DFT results

| Compound | Space group | System | Method | Remark | Result |
|---|---|---|---|---|---|
| InGaZnO4 | P2/m | O_i-Sn_Ga pair, Ga and Zn ordered in rows, charge 0, spin 1/2, about C1 symmetry, nucleus: O with 1 Ga at 1.84 Å, 2 Zn at 2.14 to 2.15 Å and 1 In at 2.38 Å, with the most spin | r2SCAN on HSE06 geometries | this charge is never the stable one; in a test radical the isotropic part was over 25% off the all-electron value | isotropic hyperfine parameter a for ¹⁷O -100 MHz; ¹⁷O anisotropic HFCC A_aniso (A∥ = A_iso + 2A_aniso) -82.5 MHz |
| amorphous indium zinc oxide with an atomic In:Zn ratio of 1:5 | - | metal with the most spin at an O vacancy (charge +1) | LAK on r2SCAN geometries | not checked against measurements; a learned potential made the glass; the isotropic part lacks core polarization; such forms are almost never the stable ones; most sites may ionize in a larger cell | isotropic ⁶⁷Zn hyperfine coupling (highest of 6 sites where that is Zn) 337 MHz; scatter (1σ) of the isotropic ⁶⁷Zn hyperfine coupling (over 6 sites where that is Zn) 96 MHz |
| isolated Pt atom on a suspended pristine 1T-PtSe2 monolayer | - | - | RPBE on r2SCAN+rVV10 geometries | not checked against measurements | penetration barrier through the sheet from the landing site 1.54 eV |
| H at an interstitial site in amorphous In-Zn oxide (In:Zn = 1:3 at. ratio) | - | -1 charge state, OH with O bonded to Zn×2 (1.93/2.06 Å) and In (2.34 Å), d(H···O) = 1.85 Å to the next O | r²SCAN | a learned potential made the glass; this method's wavenumbers just missed their lab check | harmonic O-H stretching frequency 3333 cm⁻¹; O-H bond length 0.983 Å; Bader net charge on hydrogen 0.58 e |
| a-SiN:H with 20 at.% H (Si44N62H26 model) | - | reaction Si-N + NH3 → Si-NH2 + H-N of one molecule with one Si-N bond, one bond picked for low TS energy, r = 1.78 Å, attacked Si coordination: 1 H + 3 N, leaving N coordination: 3 Si (107°, 120° to the bond) | PBE0-D3(BJ) on r2SCAN+rVV10 geometries | the glass is a bond-switching model | calculated Eg (Γ point, unreacted cell without the molecule) 6.19 eV; calculated reactant-state energy gap of the cell at the Gamma point (molecule alongside) 5.88 eV; calculated Eg(Γ) at the transition state 5.89 eV; calculated Γ-point band gap of the product supercell 6.12 eV |
| F on O's site in amorphous In-Ga-Zn oxide (In:Ga:Zn = 4:1:1) | - | at an O site originally bonded to In at 2.12 Å, In at 2.15 Å, In at 2.17 Å, In at 2.20 Å, Fermi level at the conduction band minimum, against ½F2 and ½O2 | r²SCAN | a learned potential made the glass; not checked against measurements; one site in one model; in a larger cell the conduction band may take its electrons; includes a lasting rearrangement of the glass | charged-state formation energy (q = -1) 1.21 eV |
| gaseous Si(NHEt)(NMe2)3 | - | - | PBE0-D3(BJ) | - | r_min(Si–N), centre to ligand 1.716 Å; maximum Si-N distance between the central atom and its ligands 1.720 Å; intrinsic atomic orbital (IAO) charge of the central Si atom 1.49 e; QTAIM charge on the central Si 3.16 e |
| 3C-SiC | F-43m | W on C's site, charge +2, W relaxed off the site, no free-carrier scattering | PBEsol (partly with r2SCAN force constants) + T-matrix and Boltzmann transport | the same calculation in r2SCAN missed its lab check on dopants that give free carriers; the defect's scattering is probably a little low; may not be converged in the phonon mesh; rough, as it's largely extrapolated to long waves; from a small supercell, whose images affect the defect strongly | κ_lat(300 K) at a defect concentration of 1×10²¹ cm⁻³ 32.9 W/(m K) |
| porous methylated silica glass (SiCOH) containing two CH3 groups per three Si (modeled by Si27C18O45H54) | - | reaction Si-CH3 + H2 → Si-H + CH4 of one molecule with one Si-CH3 bond, for one 1.84 Å Si–C bond selected for low transition-state energy, attacked Si coordinated by 3 O and 1 C, leaving C by 3 H and 1 Si, at 110°, 111° and 111° to the breaking bond | rev-vdW-DF2 on r2SCAN+rVV10 geometries | barely checked against measurements; the glass is a bond-switching model; other bonds change too; probably about 0.2 eV too low, to judge by coupled cluster on molecules | energy of the transition state with respect to the separated reactants (free molecule and glass) 2.89 eV; reaction barrier measured from the molecule's most stable state beside the bond 2.97 eV |
| BH3* dissociation to BH2* + H* at the (111) surface of rhodium | - | - | optB88-vdW//rev-vdW-DF2 | not checked against measurements | ΔE_rxn (species adsorbed separately) -0.13 eV |
| a-In–Ga–Zn–O with cation ratio In:Ga:Zn = 5:1:3 | - | O atom (bonded to 3 In and 1 Zn at 2.08 to 2.15 Å), quenched sample no. 4, free of defects | HSE06 on r2SCAN geometries | such values missed their lab check; a learned potential made the glass | C_Q (e²qQ/h) of ¹⁷O 1.86 MHz |
| amorphous Ga-Zn oxide (Ga:Zn = 1:5) | - | O atom (bonded to 4 Zn at 1.90 to 2.04 Å), defect-free, quenched sample 2 | r2SCAN with semicore states | such values missed their lab check; a learned potential made the glass | C_Q (e²qQ/h) of ¹⁷O -1.90 MHz |
| gas-phase protolytic ligand exchange between MoCl5 and HN(CH3)2 forming Mo(N(CH3)2)Cl4 and HCl | - | - | transition-state theory with Eckart tunneling on ωB97M-V//ωB97X-D3(BJ) | this method missed its lab check on rates | log10(k∞/cm³ molecule⁻¹ s⁻¹) at 100 °C -17.8; log10(k∞/cm³ molecule⁻¹ s⁻¹) at 200 °C -17.3; log10(k∞/cm³ molecule⁻¹ s⁻¹) at 300 °C -16.8; log10(k∞/cm³ molecule⁻¹ s⁻¹) at 400 °C -16.5 |
| a free-standing (112) film of 6 cation layers cut from anatase (I41/amd) TiO2 | - | with 1 × (O replaced by NH) on each face per 29 Å² cell | PBEsol on r2SCAN+rVV10 geometries | not checked against measurements | surface energy σ (mean of both faces, relative to the crystal and free NH3 and H2O at 0 K) 1.4 J m-2; substitution energy relative to the clean slab, per O replaced by NH, with NH3 as reactant and H2O as by-product (negative if exothermic) 1.039 eV |
| clean TiN(100) | - | N atom (bonded to 3 C, and to Ti of the surface) of intact adsorbed NMe3, surface concentration Γ = 0.86 nm⁻² | r2SCAN ΔSCF on r2SCAN+rVV10 geometries | its lab check passed, but had no case like this | N 1s BE shift from the substrate line (initial-state part only) 2.30 eV |
| aqueous Ga-Sb scission with HBr as the etching species (GaCl2(H2O)-SbH2 cluster for GaSb) | - | extra explicit H2O: 3, etchant: 1 mol/L, preassociated, pathway: metal binds incoming ligand first | ωB97M-V/SMD//B3LYP-D4 | this method missed its lab check; includes the metal's uptake of water; the metal may hold too few waters | ΔG‡ of the first step (concerted Ga–Br formation and Ga–O cleavage) measured from the separated reactants at 25 °C 34.1 kJ mol⁻¹; ΔG of the first intermediate (bond unbroken, new non-aqua ligand on the metal) vs. separated reactants at 25 °C -6.1 kJ mol⁻¹; ΔG‡(TS2, H transfer) measured from the separated reactants at 25 °C 66.7 kJ mol⁻¹; Gibbs free energy of the second intermediate (bond intact, new non-water ligand on the metal) relative to the separated reactants at 25 °C 36.6 kJ mol⁻¹; G(TS3, Ga-Sb breaking) − ΣG(isolated reactants) at 25 °C 49.3 kJ mol⁻¹; Gibbs free energy of the product complex relative to the separated reactants at 25 °C -10.3 kJ mol⁻¹ |
| reaction of SiH3N(CH3)2 with HCl to form SiH3Cl and HN(CH3)2 in the gas phase | - | - | r2SCAN-D4//ωB97X-D3(BJ) | - | ΔrH(298 K) -42.3 kJ mol⁻¹ |
| polar orthorhombic HfO2 (space group 29) with a cation-site Ti fraction of 6.25% | - | Hf30Ti2O64 SQS (one configuration), (111) film strained biaxially by -3%, collective polarization reversal with role reversal of polar and spacer layers | r2SCAN+rVV10 | not checked against measurements | ΔEsw (switching barrier) 44.2 meV per formula unit; energy difference between the reversed and initial states at fixed dopant positions 0.0 meV per formula unit; c-axis spontaneous polarization, half the polarization change on switching 61.3 μC cm⁻²; out-of-plane spontaneous polarization 37.0 μC cm⁻² |
| isolated Cr⁰–W⁰ atom pair | - | lowest potential curve found, separated-atom asymptote set to zero | scalar-relativistic r2SCAN | not checked against measurements; lacks spin-orbit coupling, which matters here | interaction energy ΔE_int at 1.6 Å 0.892 eV; interaction energy ΔE_int at 1.8 Å -1.328 eV; interaction energy ΔE_int at 2 Å -1.772 eV |
| the reaction Mo((CH3)3CN)2Cl2(g) → Mo(s) + 2 CH3C(CH2)CH3(g) + N2(g) + 2 HCl(g) | - | - | optB88-vdW//rev-vdW-DF2 | this method missed its lab check, putting depositions too far uphill | reaction energy without zero-point or thermal corrections 3.11 eV; reaction free energy at 200 °C with each gas at 1 bar -0.16 eV; reaction free energy at 300 °C with each gas at 1 bar -0.75 eV; reaction free energy at 400 °C with each gas at 1 bar -1.35 eV |
| hcp Ru | P63/mmc | vacancy of Ru | r²SCAN | the same calculation in PBEsol missed its lab check | trace of the relaxation volume tensor -4.2 Å^3; dE_f/dε for biaxial strain in the (001) plane, tension positive 125 meV/%; formation energy change per unit tensile strain under [100] uniaxial stress 46 meV/% |
| Al/Sc-terminated Al3Sc(111) with adsorbed H2O | - | - | RPBE//rev-vdW-DF2 | the same calculation in rev-vdW-DF2 missed its lab check on binding energies | adsorption Gibbs free energy ΔG_ads(T, p) at T = 200 °C and p = 10 Pa, harmonic approximation 0.62 eV; adsorption Gibbs free energy ΔG_ads(T, p) at T = 300 °C and p = 10 Pa, harmonic approximation 0.82 eV; adsorption Gibbs free energy ΔG_ads(T, p) at T = 400 °C and p = 10 Pa, harmonic approximation 1.02 eV |
| substitution of H2O in [TiF2(H2O)4]²⁺ by F⁻ to give [TiF3(H2O)3]⁺ in water | - | - | PBE0-D3(BJ)/SMD//B3LYP-D4 with no outer waters | the same calculation in ωB97M-V/SMD missed its lab check; the method's mean absolute error on like measurements is 8.8 log units | base-10 logarithm of the binding constant K at 25 °C 31.6 |
| Ca-doped tetragonal (P42/nmc) ZrO2 with Ca on 3.12% of cation sites and compensating vacancies on 1.56% of O sites | - | epitaxially strained to the (111) plane of the polar phase at -1% biaxial strain, in its own lowest-energy orientation, single Zr31CaO63 SQS | DFT-LDA | not checked against measurements | pseudocubic lattice parameter, shortest axis 5.032 Å; middle pseudocubic lattice parameter 5.032 Å; maximum pseudocubic lattice parameter 5.109 Å |